Relaxed structures from a DFT study of the recoil ejection of Ir from the surface of bare Ir(100)

They can include metastable forms, forms that only their symmetry keeps from distorting, and reference structures, such as a clean host or a free molecule. Many lattices were held, and may come from another functional. Learned potentials proposed many of the starting structures, and made any amorphous part.

A slab (80 Ir atoms), relaxed in r2SCAN with the first 32 atoms held:
80
Lattice="10.8436 0 0 0 10.8436 0 0 0 21.7" pbc="T T F"
Ir 1.355 1.355 2
Ir 4.066 1.355 2
Ir 6.777 1.355 2
Ir 9.488 1.355 2
Ir 1.355 4.066 2
Ir 4.066 4.066 2
Ir 6.777 4.066 2
Ir 9.488 4.066 2
Ir 1.355 6.777 2
Ir 4.066 6.777 2
Ir 6.777 6.777 2
Ir 9.488 6.777 2
Ir 1.355 9.488 2
Ir 4.066 9.488 2
Ir 6.777 9.488 2
Ir 9.488 9.488 2
Ir 0 0 3.917
Ir 2.711 0 3.917
Ir 5.422 0 3.917
Ir 8.133 0 3.917
Ir 0 2.711 3.917
Ir 2.711 2.711 3.917
Ir 5.422 2.711 3.917
Ir 8.133 2.711 3.917
Ir 0 5.422 3.917
Ir 2.711 5.422 3.917
Ir 5.422 5.422 3.917
Ir 8.133 5.422 3.917
Ir 0 8.133 3.917
Ir 2.711 8.133 3.917
Ir 5.422 8.133 3.917
Ir 8.133 8.133 3.917
Ir 1.355 1.355 5.855
Ir 4.066 1.355 5.855
Ir 6.777 1.355 5.855
Ir 9.488 1.355 5.855
Ir 1.355 4.066 5.855
Ir 4.066 4.066 5.855
Ir 6.777 4.066 5.855
Ir 9.488 4.066 5.855
Ir 1.355 6.777 5.855
Ir 4.066 6.777 5.855
Ir 6.777 6.777 5.855
Ir 9.488 6.777 5.855
Ir 1.355 9.488 5.855
Ir 4.066 9.488 5.855
Ir 6.777 9.488 5.855
Ir 9.488 9.488 5.855
Ir 0 0 7.817
Ir 2.711 0 7.817
Ir 5.422 0 7.817
Ir 8.133 0 7.817
Ir 0 2.711 7.817
Ir 2.711 2.711 7.817
Ir 5.422 2.711 7.817
Ir 8.133 2.711 7.817
Ir 0 5.422 7.817
Ir 2.711 5.422 7.817
Ir 5.422 5.422 7.817
Ir 8.133 5.422 7.817
Ir 0 8.133 7.817
Ir 2.711 8.133 7.817
Ir 5.422 8.133 7.817
Ir 8.133 8.133 7.817
Ir 1.355 1.355 9.64
Ir 4.066 1.355 9.64
Ir 6.777 1.355 9.64
Ir 9.488 1.355 9.64
Ir 1.355 4.066 9.64
Ir 4.066 4.066 9.64
Ir 6.777 4.066 9.64
Ir 9.488 4.066 9.64
Ir 1.355 6.777 9.64
Ir 4.066 6.777 9.64
Ir 6.777 6.777 9.64
Ir 9.488 6.777 9.64
Ir 1.355 9.488 9.64
Ir 4.066 9.488 9.64
Ir 6.777 9.488 9.64
Ir 9.488 9.488 9.64
